First-principles data

Crystal, Case, Theory, Partial charge on the central Y from IAO population analysis [e]
"TS2 (aqueous Y–O cleavage by HF2⁻, Y(OH)2(H2O)-OY(OH)2(H2O) cluster model of Y2O3)", "3 further explicit waters, etchant at 1 mol/L, a path on which the metal first binds the new group; at this point: Y-F forms", ωB97M-V/SMD//B3LYP-D4, 1.40